Simulation summary

1. Cu2CdSiSe2Te2 [C2]: r2SCAN meta-GGA volume 25 Å³/atom
2. tetragonal BaMgMnO4 [I4mm, No. 107]: DFT (PBEsol) (remark: doubtful: it relaxed to a cell whose proportions differ from the given one's by over 8%) volume 13 Å³/atom